Simulation summary

When Fe2CoMn3 in P2/m (-1.5% biaxial strain in the (010) plane, other dimensions held) is calculated with r2SCAN (remark: doubtful), the density of states within about 0.4 eV of the Fermi level is 1.072 states/eV per atom and the largest spin moment on one atom is 2.362 μB.